First-principles data

PtSTe in P3m1, (11-20) surface, 9.6 Å thin film / RPBE (remark: doubtful: it includes the strain energy of another functional's geometry) / surface energy: 0.62 J/m²
rh-In2O3, (0001) surface, 9.6 Å thin film / rSCAN (remark: doubtful: it includes the strain energy of another functional's geometry) / surface energy: 1.45 J/m²
sinoite (Si2N2O), (010) surface, 11.1 Å thin film / DFT (PBE) / surface energy: 2.02 J/m²
Hf2MnCo in P4/mmm, (110) surface, 4.4 Å thin film / DFT (PBEsol) (remark: doubtful) / surface energy: 2.27 J/m²
HgZnSeTe in P3m1, (11-20) surface, 6.5 Å thin film / r2SCAN meta-GGA / surface energy: 0.22 J/m²
ScTaO4 in P-1, (010) surface, 5.1 Å thin film / r2SCAN meta-GGA / surface energy: 2.05 J/m²
InGa2Al2Sb5 in R3m, (11-20) surface, 4.5 Å thin film / PBE+D3 (remark: doubtful: it includes the strain energy of another functional's geometry) / surface energy: 0.54 J/m²
Hf2Ta3C5 in Immm, (010) surface, 4.5 Å thin film / PET-OMat-S (machine-learned potential) / surface energy: 1.58 J/m²